formula; space group; case; theory; result; observed
VPd6Cu5(010) slab; Cmmm, No. 65; t_film = 5.8 Å; PBEsol; γ_surf 1.8 J m⁻²; -
C40 CrSi2; P6222, No. 180; Ir_{Si} center, 1/18 substitution; HSE06; "computed width of the largest electronic gap close to EF 0.404 eV; computed occupied-unoccupied gap 0.000 eV"; undoped CrSi2 (P6222): band gap 0.3 eV (approximate)
Cd6S5Se; P2/m, No. 10; Te_{Se} center, 1/4 substitution; PBEsol; N(E) within ~0.4 eV of EF 0.179 states/eV per atom; -
Nb4VIr5(101) slab; P4/mmm, No. 123; t_film = 11.2 Å; r2SCAN; "mean nearest-neighbour distance 2.641 angstrom; vertical distance between the film's topmost and bottommost nuclei 10.55 angstrom; shortest nearest-neighbor distance 2.511 angstrom"; -